DFT (r2SCAN) gives Mg substituting for Al at the Σ5 (210)[001] symmetric tilt grain boundary in L12 Al3Sc (substituting on the most compressed Al site, one solute atom per 1.12 nm²) (remark: not checked against measurements) an E_seg relative to a substitutional site in bulk Al3Sc (negative if bound) of 0.00 eV.